First-principles data

According to DD-r2SCAN, the S_{Si}-Niᵢ complex in Si (net spin 0 μB at charge +2 and 1 μB at charge +1) (remark: such values missed their lab check) has a vertical transition energy for radiative electron capture, initial charge state +2 of 0.66 eV, a Franck-Condon photoionization energy for electron release from charge +1 of 0.83 eV, a vertical luminescence energy for valence-band hole capture, initial defect charge +1 of 0.32 eV and an optical ionization energy (vertical) for hole detrapping from charge +2 of 0.49 eV. According to LC-ωPBE-D3(BJ)/SMD//B3LYP-D4 with no outer waters, the aqueous conversion of [Hf(HO2)(OH)(H2O)5]²⁺ (distorted dodecahedral, singlet, ligand bound by 1 O and 1 OH, protonated at coordinated O) to [Hf(O2)(H2O)5]²⁺ (pentagonal bipyramidal, singlet, ligand bound by 2 O) (balanced by liquid water; ligand, in any protonation state: peroxide) (remark: not checked against measurements) has a ΔG° at 25 °C of 0.4 kJ/mol.